formula  space group  functional  formation energy from the elements [eV atom⁻¹]
AgGa2Te3I  Cm  r2SCAN  -0.39